HfSSe (#11), -0.8% uniaxial strain along [001]
functional: r2SCAN+rVV10
mean atomic volume: 24 A^3/atom

ZnSiN2 (P3m1)
functional: PBE
computed Eg (direct): 0.615 eV